* cubic barium disilicide (BaSi$_2$) (space group #212), Ni replacing Si, 1 in 16: PBEsol+DMFT largest lasting moment of a d shell in the paramagnet 0.000 μB, largest instantaneous moment of a d shell 0.568 μB